## one rhenium atom on an unsupported, defect-free monolayer of 1T-PtS2
RPBE on r2SCAN+rVV10 geometries results
remark: not checked against measurements; assumes that the spin changes freely; at its deepest site the atom has taken the place of one Pt, which it pushed off
penetration barrier through the sheet from the most stable site: 1.73 eV